Simulation summary

* Ni3Bi2Se2 [R-3m, no. 166]: r²SCAN states at the Fermi level per eV per atom of its element (Ni 3d) 0.43, states at the Fermi level per eV per atom of its element (Bi 6s) 0.016, states at the Fermi level per eV per atom of its element (Bi 6p) 0.55, states at the Fermi level per eV per atom of its element (Se 4p) 0.18
* Cu5Si2S7 [Cc, no. 9]: r²SCAN states at the Fermi level per eV per atom of its element (Cu 3d) 0.73, states at the Fermi level per eV per atom of its element (Si 3p) 0.061, states at the Fermi level per eV per atom of its element (S 3p) 0.48
* Ca3Ag4Zn2 [C2/m]: r²SCAN plasma frequency 4.74 eV, rms Fermi velocity 6.33 ×10⁵ m/s, resistivity times mean free path 15.1 ×10⁻¹⁶ Ω m², lowest plasma frequency 3.77 eV, highest plasma frequency 5.55 eV, resistivity times mean free path along best axis 11.3 ×10⁻¹⁶ Ω m²
* YMnW2O8 [P-1, no. 2]: r2SCAN+U elastic constant (C11) 252 GPa, elastic constant (C12) 96.6 GPa, elastic constant (C13) 116 GPa, elastic constant (C22) 168 GPa, elastic constant (C23) 100 GPa, elastic constant (C33) 250 GPa
* C10H10N8Ni [P-1, no. 2]: r2SCAN+rVV10 hole mass (at 4° from a) 14 m_e
* Sr2MgAsP [Cmc21]: r2SCAN+rVV10 shear modulus 30.4 GPa, Young's modulus 75.0 GPa, Poisson ratio 0.23, density 3.68 g/cm³, hydrostatic bulk modulus 46.4 GPa, universal anisotropy index 0.29
* La3ScIn2 [Ibam, no. 72]: r²SCAN nearest neighbours (Sc–In) 3.15 Å, nearest neighbours (La–In) 3.30 Å
* C14H8ClCuN5O4 [Cc]: r2SCAN+rVV10 energy above hull 501 meV/atom, cohesive energy 5.05 eV/atom, density 1.92 g/cm³